Simulation summary

[DFT-HSE06] La2Ag3CuAl4 in C222: DOS within ~0.4 eV of E_F = 0.485 states/eV per atom
[vdW-DF-cx] Al in R-3m, (10-10) surface, 10.7 Å film (remark: doubtful: it includes the strain energy of another functional's geometry): surface energy σ = 1.20 J m⁻²; vs observed: Al (Fm-3m): mean surface energy 0.98 J/m² (crystal-vapor)
[DFT-r2SCAN] Ca2MgAu3Al4 in P-4m2: DOS within ~0.4 eV of E_F = 0.464 states/eV per atom
[r2SCAN+SOC] W5Mo in C2/m, (110)-oriented surface, 6.0 Å slab: work function φ = 4.17 eV
[DFT (LDA)] YNiZnSi2 in I-4m2, (100) surface, 5.9 Å film: DOS within ~0.2 eV of E_F = 0.621 states/eV per atom
[MS0] HfSc3Zn2Al6 in R3m (remark: doubtful: it includes the strain energy of another functional's geometry): formation energy from the elements = -0.47 eV atom⁻¹
[WC] KInSe in Cmcm (remark: doubtful: it includes the strain energy of another functional's geometry): formation energy from the elements = -0.79 eV atom⁻¹
[DFT-PBEsol] CaCu2Al2 in I4/mmm, (100)-oriented surface, 6.2 Å slab: surface energy σ = 1.23 J m⁻²
[DFT-HSE06] FeRhCoGa in F-43m (remark: doubtful: it includes the strain energy of another functional's geometry): formation energy from the elements = -0.63 eV atom⁻¹
[DFT (LDA)] ordered Sn0.5Ge0.5Se2 in P-42c, point defect V_Se⁰, 24-site supercell, all Δμ = 0 relative to the elemental phases (remark: doubtful: it includes the strain energy of another functional's geometry): defect formation enthalpy ΔH_f = 1.43 eV
[DFT (LDA)] YSc2Pd4In in R-3m: DOS within ~0.4 eV of E_F = 0.614 states/eV per atom
[DFT-PBEsol] Tl6SePo2 in C2/m, (100) surface, 8.9 Å film: mean nearest-neighbor separation = 3.069 angstrom, z_max − z_min of the slab's atomic positions = 6.428 angstrom, minimum nearest-neighbour distance = 2.962 angstrom
[DFT-r2SCAN] Cs2NaTiCl6, (110)-cut slab, ~11 Å thick, outermost Cl replaced by Br: net magnetization = 0.10 μB per atom
[DFT-r2SCAN] V2W3N5 in Cm, point defect O_i⁰, 30-site supercell, all Δμ = 0 relative to the elemental phases (remark: doubtful): defect formation enthalpy ΔH_f = 4.91 eV
[rVV10] TaSnSSe3 in Pm, sheet, 2 layers (remark: doubtful): work function φ = 5.42 eV
[SCAN+rVV10] Pd2Au2Ag3 in C2/m, (110)-oriented surface, 7.3 Å slab: work function φ = 5.02 eV
[DFT-r2SCAN] CrFe4Rh in F-43m: theoretical band gap = 0.00 eV
[r2SCAN+SOC] Ta5W3 in P4/mmm: V/N = 17.1 A^3/atom
[optB88-vdW] Mg4Ga2BiSbN8 in Pm (remark: doubtful: it includes the strain energy of another functional's geometry): formation energy from the elements = -0.50 eV atom⁻¹
[DFT-PBEsol] LaNi4Si2 in I4/mcm, (101)-oriented surface, 12.8 Å slab: DOS within ~0.2 eV of E_F = 0.639 states/eV per atom
[HISS] ordered Ga0.2Al0.8N in Immm, (001)-oriented surface, 14.4 Å slab: EA = 2.67 eV
[SevenNet-0 (machine-learned potential)] ordered Rb0.5K0.5CO in Cmcm (remark: doubtful: the cell and its end members may not have kept one structure): alloy formation enthalpy from the I4/mmm parent compounds KCO and RbCO = 5.079 meV atom⁻¹
[DFT-r2SCAN] Hf3ZrC3N in Cm, point defect V_N⁰ (next to 3 Hf and 3 Zr), 48-site supercell: DOS within ~0.4 eV of E_F = 0.155 states/eV per atom
[DFT-PBEsol] Ni8In3AuZn4 in Immm: DOS within ~0.4 eV of E_F = 0.469 states/eV per atom
[DFT-r2SCAN] TlGaO2 in C2/m, point defect Ge_Ga, 1/6 substitution (remark: doubtful): cell length c = 8.362 angstrom, change in cell volume per atom = -4.378 %
[DFT-PBEsol] Ag2AlBO4 in I-4: V/N = 10.8 A^3/atom
[r2SCAN+rVV10] CoNi6Ge4 in P3m1, neutral Ge vacancy (next to 10 Ni), 33-atom cell, from the pure elements (remark: doubtful: it includes the strain energy of another functional's geometry): defect formation enthalpy ΔH_f = 1.60 eV
[DFT-PBEsol] ordered Na1.5Li0.5MnBr2Cl2 in Pm: formation energy from the elements = -1.41 eV atom⁻¹
[DFT-HSE06] Mo4Ni3 in Cmmm, Cr substituting for Mo (15-fold site), 1 in 16 (remark: doubtful): substitution energy E_sub = -1.74 eV
[DFT-r2SCAN] CsOsF6 in R-3m: highest spin moment of any atom = 2.286 Bohr magnetons
[r2SCANh] H2CuSeO5 in P-1, point defect F_i⁰, 36-site supercell (remark: doubtful): theoretical max. energy gap near E_F = 0.893 eV
[vdW-DF-cx] Ti3Si5C8 in R3m: theoretical max. energy gap near E_F = 0.906 eV, theoretical electronic gap between occupied and empty levels = 0.906 eV